{"compound": "ordered PtSe₁.₅S₀.₅", "space_group": "P2/m", "method": "HSE06+D3(BJ)", "remark": "doubtful: it includes the strain energy of another functional's geometry", "energy of mixing ΔE_mix (reference states: PtS₂ and PtSe₂, both in space group R3̄m) [meV atom⁻¹]": 4.774}